Computed values

formula  system  theory  average DOS within approximately ±0.2 eV of the Fermi level [states/eV per atom]
MoSiV  (10-10)-cut slab, ~12 Å thick, indexed on the ordered crystal's axes, outermost V replaced by Nb  DFT (r2SCAN)  0.690